First-principles data

At the r2SCAN-D4/SMD//B3LYP-D4 level, the aqueous cleavage of the Si-N bond of SiF3-NHBH2 (a cluster model of SiBN) by water (helped by H3PO4) (3 further explicit waters, etchant at 1 mol/L, associative path) (remark: this method missed its lab check) shows a Gibbs energy change ΔG for forming the prereaction complex from the separated reactants at 25 °C of 21.9 kJ/mol, a ΔG of the first intermediate (adduct) vs. separated reactants at 25 °C of 12.7 kJ/mol, a free energy of the hydrogen-transfer transition state TS2 with respect to the isolated reactants at 25 °C of 10.8 kJ/mol, a relative Gibbs energy of the adduct INT2 (25 °C, separated reactants as zero) of 6.0 kJ/mol, a ΔG(TS3, H transfer) vs. separated reactants at 25 °C of 52.2 kJ/mol and a Gibbs energy ΔG at 25 °C of the third intermediate (an adduct) referenced to infinitely separated reactants of 22.1 kJ/mol.

At the r2SCAN-D4/SMD//B3LYP-D4 level, the aqueous oxidation of the Si-B bond of SiF3-BH3⁻ (a cluster model of boron-doped silicon) by peracetic acid (with 3 extra water molecules treated explicitly, 1 mol L⁻¹ etchant, oxidation via a multistep mechanism) (remark: this method missed its lab check) shows a Gibbs energy change ΔG for forming the prereaction complex from the separated reactants at 25 °C of 23.4 kJ/mol, a G(adduct intermediate) − G(separated reactants) at 25 °C of 79.2 kJ/mol, a Gibbs free energy change from the free reactants to the second transition state (B–O bond forms as the Si–B and O–O bonds break and hydrogen is transferred) at 25 °C of 69.6 kJ/mol and a ΔG of the product complex vs. separated reactants (25 °C) of -427.3 kJ/mol.

At the ωB97M-V/C-PCM//B3LYP-D4 level, the Si-O bond-breaking step in wet etching of low-k OSG (modeled by the Si(CH₃)(OH)₂-OSiH₃ cluster) by aqueous F⁻ (no explicit water beyond the model, etchant concentration 1 mol·L⁻¹, associative mechanism) (remark: this method missed its lab check; with so few waters the separated reactants lie too high, so the etchant seems too reactive) shows a Gibbs energy change ΔG for forming the prereaction complex from the separated reactants at 25 °C of -37.9 kJ/mol, a Gibbs free energy change at 25 °C from the separated reactants to transition state 1 (Si-F bond-forming step) of -8.1 kJ/mol, a G(adduct intermediate) − G(separated reactants) at 25 °C of -28.7 kJ/mol, a G(TS2) − G(separated reactants) for the Si–O bond-breaking step at 25 °C of -1.3 kJ/mol and a ΔG of the product complex vs. separated reactants (25 °C) of -20.4 kJ/mol.

According to r2SCAN-D4/SMD//B3LYP-D4, aqueous germanium–germanium bond oxidation in the GeH₂(GeH₃)–GeH₃ cluster model of Ge with HO₂⁻ as the oxidant (1 mol/L etchant, direct one-step oxidation, no extra explicit H2O) (remark: this method missed its lab check; with so few waters the separated reactants lie too high, so the etchant seems too reactive) has a Gibbs energy change ΔG for forming the prereaction complex from the separated reactants at 25 °C of 22.7 kJ/mol, a Gibbs energy of the transition state relative to the separated reactants (2 Ge-O bonds form, Ge-Ge breaks and O-O breaks, 25 °C) of 44.7 kJ/mol and a ΔG of the product complex vs. separated reactants (25 °C) of -330.7 kJ/mol.

According to PBE0-D3(BJ)/SMD//B3LYP-D4, OH⁻-mediated Si–N bond breaking in the Si(OH)₃-NHSiH₃ cluster model of silicon nitride in water (extra explicit waters: 4, etchant: 1 M, mechanism: associative) (remark: this method missed its lab check) has a Gibbs energy change ΔG for forming the prereaction complex from the separated reactants at 25 °C of -21.2 kJ/mol, a Gibbs free energy of the first transition state (Si-O bond formation and H transfer) relative to the separated reactants at 25 °C of 43.2 kJ/mol, a ΔG of the first intermediate (adduct) vs. separated reactants at 25 °C of 17.0 kJ/mol, a free energy of the hydrogen-transfer transition state TS2 with respect to the isolated reactants at 25 °C of 42.8 kJ/mol, a relative Gibbs energy of the adduct INT2 (25 °C, separated reactants as zero) of 29.8 kJ/mol and a ΔG of the product complex vs. separated reactants (25 °C) of -46.8 kJ/mol.

At the r2SCAN-D4/SMD//B3LYP-D4 level, the aqueous cleavage of the Ge-Ge bond of Ge(OH)-Ge at a corner of a ten-atom cage cut from germanium and capped with H, as on a (111) face (a cluster model of germanium) by HF2⁻ (3 further explicit waters, etchant at 1 mol/L, associative path) (remark: this method missed its lab check) shows a Gibbs energy change ΔG for forming the prereaction complex from the separated reactants at 25 °C of 18.7 kJ/mol, a Gibbs free energy of the first transition state (Ge-F bond formation and H transfer) relative to the separated reactants at 25 °C of 88.5 kJ/mol, a ΔG of the first intermediate (adduct) vs. separated reactants at 25 °C of 85.4 kJ/mol, a relative Gibbs energy ΔG of INT2 (bond cleaved, incoming group bound to the central atom, 25 °C, separated reactants as zero) of 102.3 kJ/mol, a free-energy change for forming the third intermediate (cleaved bond, new group at the reaction centre) from the separated reactants at 25 °C of 121.7 kJ/mol and a ΔG of the product complex vs. separated reactants (25 °C) of 25.2 kJ/mol.

At the DLPNO-CCSD(T)/CBS//B3LYP-D4 plus ωB97M-V/SMD solvation level, the aqueous cleavage of the Si-Si bond of SiH2-SiH2 in the ring SiH2(SiH2)4 (a cluster model of amorphous silicon) by HF (3 additional explicit water molecules, 1 M etchant, direct pathway without adduct formation) (remark: this method missed its lab check) shows a Gibbs energy change ΔG for forming the prereaction complex from the separated reactants at 25 °C of 31.0 kJ/mol, a ΔG‡ relative to separated reactants (Si-F forming, Si-Si breaking, 4 H transfers, 25 °C) of 120.0 kJ/mol and a ΔG of the product complex vs. separated reactants (25 °C) of -49.4 kJ/mol.

At the LC-ωPBE-D3(BJ)/SMD//B3LYP-D4 level, Si–Ge bond cleavage in Si(GeH₃)(OH)₂-GeH₃ (a cluster model of SiGe) by OH⁻ in aqueous solution (extra explicit waters: 6, etchant: 1 M, mechanism: associative) (remark: this method missed its lab check) shows a Gibbs energy change ΔG for forming the prereaction complex from the separated reactants at 25 °C of -21.3 kJ/mol, a Gibbs free energy of the first transition state (Si-O bond formation and H transfer) relative to the separated reactants at 25 °C of 35.4 kJ/mol, a ΔG of the first intermediate (adduct) vs. separated reactants at 25 °C of 13.7 kJ/mol, a G(TS2) − G(separated reactants) for the Si–Ge bond-breaking step at 25 °C of 19.1 kJ/mol, a relative Gibbs energy ΔG of INT2 (bond cleaved, incoming group bound to the central atom, 25 °C, separated reactants as zero) of -17.6 kJ/mol and a ΔG(TS3, H transfer) vs. separated reactants at 25 °C of -13.8 kJ/mol.

According to ωB97M-V/SMD//B3LYP-D4, the aqueous cleavage of the Ge-Si bond of Ge(OH)-Si at a corner of a ten-atom cage cut from silicon and capped with H, as on a (111) face, with Si elsewhere (a cluster model of SiGe) by HF (3 additional explicit water molecules, 1 M etchant, direct pathway without adduct formation) (remark: this method missed its lab check) has a Gibbs energy change ΔG for forming the prereaction complex from the separated reactants at 25 °C of 17.9 kJ/mol, a Gibbs energy of activation Δ‡G with respect to the separate reactants (Ge-F forms as Ge-Si breaks, transfer of 4 H, T = 25 °C) of 152.4 kJ/mol and a ΔG of the product complex vs. separated reactants (25 °C) of 8.4 kJ/mol.

At the ωB97M-V/SMD//B3LYP-D4 level, the aqueous cleavage of the Zn-O bond of Zn(OH)(H2O)2-OSn(OH)3 (a cluster model of an oxide of In, Ga, Zn or Sn, such as IGZO or ITO) by F⁻ (3 further explicit waters, etchant at 1 mol/L, a path on which the metal first binds the new group) (remark: this method missed its lab check; includes the metal's uptake of water; the metal may hold too few waters; forms with a further bridge, which can be much lower, were left out) shows a Gibbs energy change ΔG for forming the prereaction complex from the separated reactants at 25 °C of -83.6 kJ/mol and a Gibbs free energy change at 25 °C from the separated reactants to transition state 1 (Zn-F bond-forming step) of -67.4 kJ/mol.

At the ωB97M-V/C-PCM//B3LYP-D4 level, the aqueous oxidation of the Si-Si bond of Si(SiH3)2F-SiH3 (a cluster model of silicon) by H2O2 with HF (3 further explicit waters, etchant at 1 mol/L, its parts already together, multistep oxidation) (remark: this method missed its lab check) shows a Gibbs energy change ΔG for forming the prereaction complex from the separated reactants at 25 °C of 35.4 kJ/mol, a Gibbs free energy of the first transition state (Si-O bond formation and H transfer) relative to the separated reactants at 25 °C of 60.6 kJ/mol, a G(adduct intermediate) − G(separated reactants) at 25 °C of 62.3 kJ/mol, a Gibbs energy at 25 °C of the 2nd TS (forming bond Si–O, breaking bonds Si–Si and O–O, 3 hydrogen transfers) minus that of the separated reactants of 97.6 kJ/mol and a ΔG of the product complex vs. separated reactants (25 °C) of -492.4 kJ/mol.

At the r2SCAN-D4/SMD//B3LYP-D4 level, the aqueous cleavage of the Si-O bond of Si(OH)3-OB(OH)3⁻ (a cluster model of borosilicate glass) by HO2⁻ (keeping its O-O bond) (extra explicit waters: 3, etchant: 1 M, mechanism: associative) (remark: this method missed its lab check; continuum solvation is poor at so high a charge) shows a Gibbs energy change ΔG for forming the prereaction complex from the separated reactants at 25 °C of -8.7 kJ/mol, a Gibbs free energy change at 25 °C from the separated reactants to transition state 1 (Si-O bond-forming step) of 31.9 kJ/mol, a G(adduct intermediate) − G(separated reactants) at 25 °C of 20.7 kJ/mol, a ΔG(separated reactants → TS2) for Si–O bond cleavage with 2 transfers of H at 25 °C of 51.9 kJ/mol and a ΔG of the product complex vs. separated reactants (25 °C) of 8.8 kJ/mol.

At the ωB97M-V/SMD//B3LYP-D4 level, B-O cleavage by aqueous OH⁻ etchant in a B(OH)₂-OSi(OH)₃ cluster model of BSG (borosilicate glass) (1 explicit waters beyond the reactants, c(etchant) = 1 mol/L, associative) (remark: this method missed its lab check; with so few waters the separated reactants lie too high, so the etchant seems too reactive) shows a Gibbs energy change ΔG for forming the prereaction complex from the separated reactants at 25 °C of -42.9 kJ/mol, a ΔG(separated reactants → TS1) for B-O formation with 2 H transfers at 25 °C of -6.5 kJ/mol, a G(adduct intermediate) − G(separated reactants) at 25 °C of -52.8 kJ/mol, a G(TS2) − G(separated reactants) for the B–O bond-breaking step at 25 °C of -5.1 kJ/mol and a ΔG of the product complex vs. separated reactants (25 °C) of -48.8 kJ/mol.

At the LC-ωPBE-D3(BJ)/SMD//B3LYP-D4 level, the aqueous cleavage of the Hf-O bond of Hf(OH)3-OAl(OH)2(H2O) (a cluster model of doped or mixed HfO2) by HF2⁻ (3 further explicit waters, etchant at 1 mol/L, a path on which the metal first binds the new group) (remark: this method missed its lab check; includes the metal's uptake of water; the metal may hold too few waters; forms with a further bridge, which can be much lower, were left out) shows a Gibbs energy change ΔG for forming the prereaction complex from the separated reactants at 25 °C of -74.1 kJ/mol, a Gibbs free energy change at 25 °C from the separated reactants to transition state 1 (Hf-F bond-forming step) of -34.2 kJ/mol, a Gibbs free energy of TS2 (Hf–F bond formation) relative to the separated reactants at 25 °C of -70.8 kJ/mol and a free energy at 25 °C of the third activated complex (cleavage of the Hf-O bond) with the separated reactants taken as zero of -89.4 kJ/mol.

According to ωB97M-V/SMD//B3LYP-D4, the Ge–Si bond oxidation reaction between Ge(OH)₃-SiH₃ (cluster representation of SiGe) and the aqueous H₂O₂/NH₃ system (multi-step oxidation pathway, 3 extra explicit waters, 1 mol L⁻¹ pre-associated etchant) (remark: this method missed its lab check) has a Gibbs energy change ΔG for forming the prereaction complex from the separated reactants at 25 °C of 18.5 kJ/mol, a Gibbs free energy change at 25 °C from the separated reactants to transition state 1 (Si-O bond-forming step) of 41.4 kJ/mol, a Gibbs energy at 25 °C of intermediate 1 (bond not yet cleaved) with respect to the infinitely separated reactants of 26.2 kJ/mol, a relative Gibbs free energy of intermediate 2 at 25 °C (bond broken and not replaced, separated reactants = 0) of -28.4 kJ/mol, a Gibbs energy of the third transition state relative to the separated reactants (Ge-O forms, O-O breaks and 2 H transfers, 25 °C) of 36.2 kJ/mol and a ΔG of the product complex vs. separated reactants (25 °C) of -439.4 kJ/mol.

At the ωB97M-V/SMD//B3LYP-D4 level, Si-O bond breaking by acid hydrolysis (H₃O⁺, aqueous) in the Si(CH₃)₃-OH cluster model of a low-dielectric-constant organosilicate (3 additional explicit water molecules, 1 M etchant, direct pathway without adduct formation) (remark: this method missed its lab check; probably too high, as the hydronium must stay beside the bond) shows a Gibbs energy change ΔG for forming the prereaction complex from the separated reactants at 25 °C of 31.0 kJ/mol and a Gibbs energy of the transition state relative to the separated reactants (Si-O forms and Si-O breaks, 25 °C) of 66.8 kJ/mol.

At the ωB97M-V/C-PCM//B3LYP-D4 level, the aqueous cleavage of the Si-Si bond of SiH2(SiH3)-SiH3 (a cluster model of silicon) by OH⁻ (4 further explicit waters, etchant at 1 mol/L, associative path) (remark: this method missed its lab check) shows a Gibbs energy change ΔG for forming the prereaction complex from the separated reactants at 25 °C of 34.8 kJ/mol, a Gibbs free energy change at 25 °C from the separated reactants to transition state 1 (Si-O bond-forming step) of 43.7 kJ/mol, a ΔG of the first intermediate (adduct) vs. separated reactants at 25 °C of 30.8 kJ/mol, a Gibbs free energy of TS2 (Si–Si bond cleavage) relative to the separated reactants at 25 °C of 48.7 kJ/mol, a relative Gibbs energy ΔG of INT2 (bond cleaved, incoming group bound to the central atom, 25 °C, separated reactants as zero) of 33.1 kJ/mol and a ΔG(TS3, H transfer) vs. separated reactants at 25 °C of 40.0 kJ/mol.

According to PBE0-D3(BJ)/SMD//B3LYP-D4, the oxidation of the Si–Ge bond in the SiGe cluster model Si(OH)F₂-GeH₃ by HO₂⁻ in water (with 3 extra water molecules treated explicitly, 1 mol L⁻¹ etchant, oxidation via a multistep mechanism) (remark: this method missed its lab check) has a Gibbs energy change ΔG for forming the prereaction complex from the separated reactants at 25 °C of -35.1 kJ/mol, a G(adduct intermediate) − G(separated reactants) at 25 °C of -36.9 kJ/mol, a Gibbs free energy change from the free reactants to the second transition state (Ge–O bond forms as the Si–Ge and O–O bonds break and hydrogen is transferred) at 25 °C of -21.6 kJ/mol and a ΔG of the product complex vs. separated reactants (25 °C) of -484.5 kJ/mol.

At the r2SCAN-D4/SMD//B3LYP-D4 level, the aqueous cleavage of the Ge-O bond of Ge(OH)3-OGe(OH)3 (a cluster model of GeO2) by OH⁻ (no further explicit waters, etchant at 1 mol/L, associative path) (remark: this method missed its lab check; with so few waters the separated reactants lie too high, so the etchant seems too reactive) shows a Gibbs energy change ΔG for forming the prereaction complex from the separated reactants at 25 °C of -74.6 kJ/mol, a Gibbs free energy of the first transition state (Ge-O bond formation and H transfer) relative to the separated reactants at 25 °C of -61.8 kJ/mol, a G(adduct intermediate) − G(separated reactants) at 25 °C of -92.0 kJ/mol, a G(TS2) − G(separated reactants) for the Ge–O bond-breaking step at 25 °C of -59.4 kJ/mol and a ΔG of the product complex vs. separated reactants (25 °C) of -69.9 kJ/mol.

At the DLPNO-CCSD(T)/CBS//B3LYP-D4 plus ωB97M-V/SMD solvation level, the aqueous oxidation of the Si-Si bond of SiF3-SiH2CH3 (a cluster model of carbon-doped silicon) by H2O2 (with 3 extra water molecules treated explicitly, 1 mol L⁻¹ etchant, oxidation via a multistep mechanism) (remark: this method missed its lab check) shows a Gibbs energy change ΔG for forming the prereaction complex from the separated reactants at 25 °C of 33.6 kJ/mol, a G(adduct intermediate) − G(separated reactants) at 25 °C of 49.7 kJ/mol, a free energy of the second transition state (Si–O bond forming, Si–Si and O–O bonds breaking, hydrogen transfer) with respect to the isolated reactants at 25 °C of 74.8 kJ/mol and a ΔG of the product complex vs. separated reactants (25 °C) of -533.3 kJ/mol.

At the r2SCAN-D4/SMD//B3LYP-D4 level, the cleavage of the Si-N bond in Si(NHSiH₃)(NH₂)₂-NHSiH₃ (Si3N4 cluster model) by aqueous F⁻ in the presence of NH₄⁺ (3 additional explicit water molecules, 1 M preassociated etchant, associative pathway) (remark: this method missed its lab check) shows a Gibbs energy change ΔG for forming the prereaction complex from the separated reactants at 25 °C of 14.5 kJ/mol, a Gibbs free energy change at 25 °C from the separated reactants to transition state 1 (Si-F bond-forming step) of 43.7 kJ/mol, a ΔG of the first intermediate (adduct) vs. separated reactants at 25 °C of 28.6 kJ/mol, a free energy of the hydrogen-transfer transition state TS2 with respect to the isolated reactants at 25 °C of 30.8 kJ/mol, a relative Gibbs energy of the adduct INT2 (25 °C, separated reactants as zero) of 21.6 kJ/mol and a free energy at 25 °C of the third activated complex (cleavage of the Si-N bond) with the separated reactants taken as zero of 34.5 kJ/mol.

At the LC-ωPBE-D3(BJ)/SMD//B3LYP-D4 level, the aqueous cleavage of the In-N bond of In(NH2)2(NH3)-NHIn(NH2)2(NH3) (a cluster model of InN) by acid hydrolysis with H3O⁺ (3 further explicit waters, etchant at 1 mol/L, hydrolysis) (remark: this method missed its lab check; includes the metal's uptake of water; the metal may hold too few waters; forms with a further bridge, which can be much lower, were left out) shows a Gibbs energy change ΔG for forming the prereaction complex from the separated reactants at 25 °C of -353.7 kJ/mol, a ΔG(separated reactants → TS) at 25 °C for In–N rupture of -274.6 kJ/mol and a ΔG of the product complex vs. separated reactants (25 °C) of -312.5 kJ/mol.

According to ωB97M-V/C-PCM//B3LYP-D4, Si–N bond cleavage in SiF₃-NHSi(CH₃)₃ (a cluster model of SiCN) by OH⁻ in aqueous solution (extra explicit waters: 3, etchant: 1 M, mechanism: associative) (remark: this method missed its lab check) has a Gibbs energy change ΔG for forming the prereaction complex from the separated reactants at 25 °C of 26.1 kJ/mol, a Gibbs free energy of the first transition state (Si-O bond formation and H transfer) relative to the separated reactants at 25 °C of 31.0 kJ/mol, a ΔG of the first intermediate (adduct) vs. separated reactants at 25 °C of -64.6 kJ/mol, a free energy of the hydrogen-transfer transition state TS2 with respect to the isolated reactants at 25 °C of -11.5 kJ/mol, a relative Gibbs energy of the adduct INT2 (25 °C, separated reactants as zero) of -22.4 kJ/mol and a Gibbs energy ΔG at 25 °C of the third intermediate (an adduct) referenced to infinitely separated reactants of -32.2 kJ/mol.

At the ωB97M-V/C-PCM//B3LYP-D4 level, the aqueous cleavage of the Si-N bond of Si(NHSiH3)(NH2)2-NHSiH3 (a cluster model of silicon nitride) by HO2⁻ (keeping its O-O bond) (3 further explicit waters, etchant at 1 mol/L, associative path) (remark: this method missed its lab check) shows a Gibbs energy change ΔG for forming the prereaction complex from the separated reactants at 25 °C of 29.1 kJ/mol, a G(adduct intermediate) − G(separated reactants) at 25 °C of 37.5 kJ/mol, a Gibbs free energy of TS2 (Si–N bond cleavage with H transfer) relative to the separated reactants at 25 °C of 56.2 kJ/mol and a ΔG of the product complex vs. separated reactants (25 °C) of -15.8 kJ/mol.

According to ωB97M-V/SMD//B3LYP-D4, the aqueous cleavage of the Si-C bond of Si(OH)3-CH3 (a cluster model of a low-k organosilicate) by F⁻ (6 further explicit waters, etchant at 1 mol/L, associative path) (remark: this method missed its lab check) has a Gibbs energy change ΔG for forming the prereaction complex from the separated reactants at 25 °C of 9.4 kJ/mol, a Gibbs free energy change at 25 °C from the separated reactants to transition state 1 (Si-F bond-forming step) of 45.9 kJ/mol, a G(adduct intermediate) − G(separated reactants) at 25 °C of 40.5 kJ/mol, a Gibbs free energy change ΔG on going from the separated reactants to the second TS (Si–C scission and hydrogen transfer) at 25 °C of 153.3 kJ/mol and a ΔG of the product complex vs. separated reactants (25 °C) of -77.2 kJ/mol.

According to ωB97M-V/SMD//B3LYP-D4, Ti–O bond cleavage in Ti(OH)F₂-OTi(OH)₃ (a cluster model of TiO₂) by OH⁻ in aqueous solution (3 extra explicit H2O, [etchant] = 1 M, hydrolysis pathway) (remark: this method missed its lab check; includes the metal's uptake of water; the metal may hold too few waters; forms with a further bridge, which can be much lower, were left out) has a Gibbs energy change ΔG for forming the prereaction complex from the separated reactants at 25 °C of -74.6 kJ/mol, a ΔG(separated reactants → TS) at 25 °C for Ti–O rupture of -37.3 kJ/mol and a ΔG of the product complex vs. separated reactants (25 °C) of -48.6 kJ/mol.

According to ωB97M-V/SMD//B3LYP-D4, the aqueous-phase reaction SiF₃-Si(SiH₃)(GeH₃)₂ + H2O (Si–Si cleavage, SiGe cluster model) (+3 explicit H2O, pure H2O, associative) (remark: this method missed its lab check) has a Gibbs energy change ΔG for forming the prereaction complex from the separated reactants at 25 °C of 24.0 kJ/mol, a Gibbs free energy of the first transition state (Si-O bond formation and H transfer) relative to the separated reactants at 25 °C of 55.7 kJ/mol, a G(adduct intermediate) − G(separated reactants) at 25 °C of 9.7 kJ/mol, a Gibbs free energy of TS2 (Si–Si cleavage with 2 H transfers) relative to the separated reactants at 25 °C of 73.1 kJ/mol and a ΔG of the product complex vs. separated reactants (25 °C) of -76.2 kJ/mol.

At the LC-ωPBE-D3(BJ)/SMD//B3LYP-D4 level, Ga–N bond cleavage in Ga(OH)F(H₂O)-NHGa(OH)₂(H₂O) (a cluster model of GaN) by HF₂⁻ in aqueous solution (3 added explicit waters, c(etchant) = 1 mol/L, via initial addition of the new group to the metal) (remark: this method missed its lab check; includes the metal's uptake of water; the metal may hold too few waters; forms with a further bridge, which can be much lower, were left out) shows a Gibbs energy change ΔG for forming the prereaction complex from the separated reactants at 25 °C of 9.0 kJ/mol, a Gibbs free energy change at 25 °C from the separated reactants to transition state 1 (Ga-F bond-forming step) of 19.8 kJ/mol, a free-energy difference at 25 °C (first intermediate, with the bond intact and a non-water entering group attached to the metal, minus separated reactants) of -14.9 kJ/mol, a Gibbs free energy of TS2 (Ga–F bond formation) relative to the separated reactants at 25 °C of 9.0 kJ/mol, a G(INT2) − G(separated reactants) at 25 °C (bond intact, new non-aqua ligand on the metal) of -19.3 kJ/mol and a TS3 free energy vs. free reactants (H transfer with Ga-N bond rupture, 25 °C) of 47.4 kJ/mol.

At the LC-ωPBE-D3(BJ)/SMD//B3LYP-D4 level, Sn-O bond breaking by HF(aq) in SnO₂ modeled as a Sn(OH)F₂-OSn(OH)₃ cluster (3 added explicit waters, c(etchant) = 1 mol/L, via initial addition of the new group to the metal) (remark: this method missed its lab check; includes the metal's uptake of water; the metal may hold too few waters; forms with a further bridge, which can be much lower, were left out) shows a Gibbs energy change ΔG for forming the prereaction complex from the separated reactants at 25 °C of -116.0 kJ/mol, a Gibbs free energy change at 25 °C from the separated reactants to transition state 1 (Sn-F bond-forming step) of -74.4 kJ/mol, a Gibbs free energy of the intermediate (bond intact, new non-water ligand on the metal) relative to the separated reactants at 25 °C of -160.7 kJ/mol, a G(TS2) − G(separated reactants) for the Sn–O bond-breaking step at 25 °C of -95.3 kJ/mol and a ΔG of the product complex vs. separated reactants (25 °C) of -131.6 kJ/mol.

At the ωB97M-V/C-PCM//B3LYP-D4 level, aqueous Si–Ge hydrolysis (cluster: Si(OH)₃-GeH₃, model for: SiGe, reagent: H2O, assisting species: NH₃) (extra explicit waters: 3, etchant: 1 M, mechanism: associative) (remark: this method missed its lab check) shows a Gibbs energy change ΔG for forming the prereaction complex from the separated reactants at 25 °C of 19.1 kJ/mol, a Gibbs free energy change at 25 °C from the separated reactants to transition state 1 (Si-O bond-forming step) of 58.5 kJ/mol, a ΔG of the first intermediate (adduct) vs. separated reactants at 25 °C of 53.2 kJ/mol, a relative Gibbs energy of the adduct INT2 (25 °C, separated reactants as zero) of 45.4 kJ/mol, a free-energy change for forming the third intermediate (cleaved bond, new group at the reaction centre) from the separated reactants at 25 °C of -3.3 kJ/mol and a G(TS4) − G(separated reactants) for H transfer at 25 °C of 9.5 kJ/mol.

According to ωB97M-V/SMD//B3LYP-D4, Si-N bond breaking by HF(aq) in SiCN modeled as a SiF₃-N(CH₃)₂ cluster (extra explicit waters: 3, etchant: 1 M, mechanism: associative) (remark: this method missed its lab check) has a Gibbs energy change ΔG for forming the prereaction complex from the separated reactants at 25 °C of 31.1 kJ/mol, a Gibbs free energy of the first transition state (Si-F bond formation and H transfer) relative to the separated reactants at 25 °C of 47.0 kJ/mol, a ΔG of the first intermediate (adduct) vs. separated reactants at 25 °C of 15.4 kJ/mol, a relative Gibbs energy of the adduct INT2 (25 °C, separated reactants as zero) of -65.8 kJ/mol, a Gibbs free energy of TS3 (Si-O bond formation) relative to the separated reactants at 25 °C of -53.0 kJ/mol and a Gibbs energy ΔG at 25 °C of the third intermediate (an adduct) referenced to infinitely separated reactants of -84.9 kJ/mol.

According to LC-ωPBE-D3(BJ)/SMD//B3LYP-D4, Zn–O cleavage by H₃PO₄(aq) in Zn(OH)(H₂O)₂–OSn(OH)₃ (In, Ga, Zn or Sn oxide model cluster, e.g. for IGZO or ITO) (3 added explicit waters, c(etchant) = 1 mol/L, via initial addition of the new group to the metal) (remark: this method missed its lab check; includes the metal's uptake of water; the metal may hold too few waters; forms with a further bridge, which can be much lower, were left out) has a Gibbs energy change ΔG for forming the prereaction complex from the separated reactants at 25 °C of -134.1 kJ/mol, a Gibbs free energy of the intermediate (bond intact, new non-water ligand on the metal) relative to the separated reactants at 25 °C of -132.1 kJ/mol, a G(TS2) − G(separated reactants) for the Zn–O bond-breaking step at 25 °C of -120.6 kJ/mol and a ΔG of the product complex vs. separated reactants (25 °C) of -125.8 kJ/mol.